DD-PBE0 on HSE06 geometries gives vanadium (V, which isn't a vacancy) on B's site in BN in F-43m (charge +1, spin 1/2, about D2d symmetry) a N↑ − N↓ summed over all B atoms of 0.07 electrons, a N↑ − N↓ summed over all N atoms of -0.01 electrons and a N↑ − N↓ summed over all V atoms of 0.94 electrons. DD-PBE0 on HSE06 geometries predicts that B on Mg's site next to Sc on Mg's site in MgO in Fm-3m (charge -1, spin 1/2, about Cs symmetry) has a N↑ − N↓ summed over all B atoms of 0.59 electrons, a N↑ − N↓ summed over all Mg atoms of 0.06 electrons, a N↑ − N↓ summed over all O atoms of 0.23 electrons and a N↑ − N↓ summed over all Sc atoms of 0.12 electrons.